DFT results

## beta-Ga2O3 (space group C2/m), K on Ga's site, on the 4i site with 6 O neighbours at a mean 2.00 Å
r²SCAN results
nearest-neighbor K-O distance (charge state -1): 2.28 angstrom
off-center distance of the K dopant, charge state -1: 0.34 angstrom
nearest-neighbor K-O distance (charge state -2): 2.29 angstrom
off-center distance of the K dopant, charge state -2: 0.25 angstrom

## rutile SnO2, K-for-Sn substitution (K_Sn)
r²SCAN results
nearest-neighbor K-O distance (charge state -2): 2.28 angstrom
off-center distance of the K dopant, charge state -2: 0.35 angstrom
nearest-neighbor K-O distance (charge state -3): 2.29 angstrom
off-center distance of the K dopant, charge state -3: 0.22 angstrom

## zircon (ZrSiO4), interstitial K (K_i)
DD-RSH-CAM results
nearest-neighbor K-O distance (charge state +1): 2.22 angstrom
nearest-neighbor K-O distance (charge state 0): 2.24 angstrom

## bixbyite In2O3, interstitial K (K_i)
r²SCAN results
nearest-neighbor K-O distance (charge state +1): 2.41 angstrom